First-principles data

- In5GaAl2N8 in Cm, -2.4% biaxial strain in the (001) plane: DFT-PBEsol hole eff. mass (directional harmonic avg.) 0.278 m₀, ΔE vs. the undeformed cell 13.30 meV atom⁻¹, half-trace of the in-plane stress tensor (compression negative) -6.561 GPa
- Sc2InN3 in Immm, -1.2% uniaxial strain along [100]: DFT (LDA) (remark: doubtful) hole eff. mass (directional harmonic avg.) 0.540 m₀
- Ga4 In4 S1 Se7 in P3m1: PBEsol+D3 hole eff. mass (directional harmonic avg.) 0.397 m₀
- C2 Si1 Ti1 in P6₃mc, under biaxial strain of -1.5% in the (0001) plane: DFT-PBEsol hole eff. mass (directional harmonic avg.) 0.449 m₀, ΔE vs. the undeformed cell 6.189 meV atom⁻¹, half-trace of the in-plane stress tensor (compression negative) -5.359 GPa
- Ga1 In3 O6 in R3, (0001) plane strained biaxially by +1.5%, remaining dimensions unchanged: RPBE (remark: doubtful) hole eff. mass (directional harmonic avg.) 1.834 m₀
- MnHfO2Br2 in Pmm2, +2.4% uniaxial strain along [010]: rev-vdW-DF2 (remark: doubtful) hole eff. mass (directional harmonic avg.) 1.890 m₀
- Cd1 Ge1 Mg1 O6 Sn1 in R3, under biaxial strain of +3% in the (0001) plane: DFT-PBEsol hole eff. mass (directional harmonic avg.) 1.992 m₀, ΔE vs. the undeformed cell 20.94 meV atom⁻¹, half-trace of the in-plane stress tensor (compression negative) 10.05 GPa
- Al2 Ba1 Hf1 O6 in P4/mmm: DFT (LDA) hole eff. mass (directional harmonic avg.) 2.113 m₀
- Sc3AlN4 in Pm: DFT-PBEsol hole eff. mass (directional harmonic avg.) 0.389 m₀, shear modulus (VRH average) 67.46 GPa, VRH Young's modulus 178.6 GPa, Poisson's ratio ν_H in the Hill approximation 0.324, isotropic aggregate V_P 8.412 km s⁻¹
- Ba1 O6 Sr1 Zr2 in Pmm2, +2.4% uniaxial strain parallel to [001]: DFT (LDA) (remark: doubtful) hole eff. mass (directional harmonic avg.) 1.792 m₀
- Al1 Ba1 H1 Si1 in P3m1: rSCAN (remark: doubtful) hole eff. mass (directional harmonic avg.) 0.799 m₀
- NaCl-type calcium selenide, +0.75% uniaxial strain parallel to [110]: DFT-PBE hole eff. mass (directional harmonic avg.) 0.407 m₀, ΔE vs. the undeformed cell 0.239 meV atom⁻¹, uniaxial stress (tension positive) 0.541 GPa
- Al1 In2 P3 in P3m1: DFT-PBEsol hole eff. mass (directional harmonic avg.) 0.205 m₀, shear modulus (VRH average) 35.76 GPa, VRH Young's modulus 92.11 GPa, elastic modulus C11 127.0 GPa, elastic modulus C12 48.54 GPa
- PbSi4C5 in P3m1: PBE+D3(BJ) hole eff. mass (directional harmonic avg.) 0.619 m₀
- vacancy-ordered double perovskite potassium hexabromostannate in Fm3̄m, (001) plane strained biaxially by +1.6%, remaining dimensions unchanged: DFT-r2SCAN (remark: doubtful) hole eff. mass (directional harmonic avg.) 1.192 m₀
- MgZn4O5 in R3m: DFT (LDA) hole eff. mass (directional harmonic avg.) 0.524 m₀
- I8 Sn1 Ti1 in P2: PBE+D3(BJ) hole eff. mass (directional harmonic avg.) 0.662 m₀
- Li2MnF6 in P-3m1, -2% biaxial strain in the (0001) plane: DFT-PBEsol (remark: doubtful) hole eff. mass (directional harmonic avg.) 5.574 m₀
- Mg1 S2 Sn1, sheet, ε = +4% along the shortest lattice translation, zero transverse strain: DFT-PBE (remark: doubtful) hole eff. mass (directional harmonic avg.) 1.250 m₀
- double perovskite LiSr2ReO6 in Fm-3m: DFT-r2SCAN (remark: doubtful) hole eff. mass (directional harmonic avg.) 1.613 m₀
- Zn2SeS in P3m1: GLLB-SC hole eff. mass (directional harmonic avg.) 0.388 m₀
- Al1 B1 N2 in P3m1: mBJ hole eff. mass (directional harmonic avg.) 0.984 m₀
- Al2 As1 Ga1 Sb2 in Imm2: DFT-PBEsol hole eff. mass (directional harmonic avg.) 0.123 m₀, shear modulus (VRH average) 32.07 GPa, VRH Young's modulus 81.20 GPa, Poisson's ratio ν_H in the Hill approximation 0.266, theoretical Vickers hardness (H_v, empirical model) 4.843 GPa
- Al3 Ga1 N4 in P4̄3m: DFT-PBEsol (remark: doubtful) hole eff. mass (directional harmonic avg.) 0.627 m₀
- monoclinic WO3 in P21/c: DFT (LDA) hole eff. mass (directional harmonic avg.) 1.959 m₀
- Mg1 Te4 Y2 in P6̄m2, under biaxial strain of +2% in the (0001) plane: revPBE hole eff. mass (directional harmonic avg.) 0.822 m₀, ΔE vs. the undeformed cell 5.150 meV atom⁻¹, half-trace of the in-plane stress tensor (compression negative) 0.974 GPa
- Ca2HfSnO6 in Amm2: BLYP (remark: doubtful) hole eff. mass (directional harmonic avg.) 1.774 m₀
- B2 Cl8 Mg1 in P3̄m1: r²SCAN+D3(BJ) (remark: doubtful) hole eff. mass (directional harmonic avg.) 2.965 m₀
- Ba1 Ca1 O1 S1 in R3m: DFT-PBE hole eff. mass (directional harmonic avg.) 0.699 m₀
- KScTi2O6 in Amm2: DFT-r2SCAN hole eff. mass (directional harmonic avg.) 1.614 m₀
- Ga4Al4As7Sb in Pm, -3% uniaxial strain along [001]: PBE+D4 hole eff. mass (directional harmonic avg.) 0.153 m₀
- Au1 Bi1 Cl1 Sb1 in R3m, under an applied pressure of 1 GPa: SCAN (remark: doubtful) hole eff. mass (directional harmonic avg.) 0.511 m₀